Calculated properties

- first transition state in the aqueous cleavage of the Si-C bond of Si(OSiH3)2(OH)-CH3 (a cluster model of a low-k organosilicate) by F⁻, 3 further explicit waters, etchant at 1 mol/L, associative path; at this point: Si-F forms: ωB97M-V/SMD//B3LYP-D4 WBI of the Si–C bond to the leaving group 0.79, IAO-derived charge of the silicon center 1.80 e, leaving C atom charge (IAO) -0.92 e, Wiberg bond order (WBO) of the forming silicon–fluorine bond 0.19
- first transition state in the aqueous cleavage of the Si-C bond of Si(OH)3-C≡CH (a cluster model of a low-k film, as made or after a plasma) by water, 3 further explicit waters, in pure water, associative path; at this point: Si-O forms and 2 H transfers: ωB97M-V/SMD//B3LYP-D4 WBI of the Si–C bond to the leaving group 0.68, IAO-derived charge of the silicon center 1.78 e, leaving C atom charge (IAO) -0.46 e, Wiberg bond order (WBO) of the forming silicon–oxygen bond 0.50
- transition state in the aqueous cleavage of the Si-C bond of SiF3-CH3 (a cluster model of a low-k organosilicate) by water, no further explicit waters, etchant at 1 mol/L, direct path with no adduct; at this point: Si-O forms, Si-C breaks and H transfer: ωB97M-V/SMD//B3LYP-D4 WBI of the Si–C bond to the leaving group 0.46, IAO-derived charge of the silicon center 2.03 e, leaving C atom charge (IAO) -0.95 e, Wiberg bond order (WBO) of the forming silicon–oxygen bond 0.57